Calculations on a C dangling bond (backed by three Si) near the interface of Al2O3 on 4H-SiC(0001) (0.9 Å into the 4H-SiC from interface 2, the C face, (000-1), of 4H-SiC against Al2O3, total charge +1, reaction: C-H → bare C + H in a nearby bond) with r2SCAN (remark: one path at one site in one model; the bonds that change differ from those named; the same calculation in HSE06 missed its lab check) yield an energy of the transition state relative to the neutral passivated site alone and a hole at the valence edge of 4H-SiC of 3.20 eV and an energy of the final state relative to the neutral passivated site alone and a hole at the valence edge of 4H-SiC of 0.77 eV.